- gaseous Co(CO)2(NO)(NCMe), name: (acetonitrile)dicarbonyl(nitrosyl)cobalt: ωB97M-V//ωB97X-D3(BJ) (remark: spin-contaminated) Co 3d weight in the excess-electron MO of the fragmented anion 85 %, Co 4s weight in the excess-electron MO of the fragmented anion 10 %, rms radius of the added electron's orbital after fragmentation of the anion 1.0 Å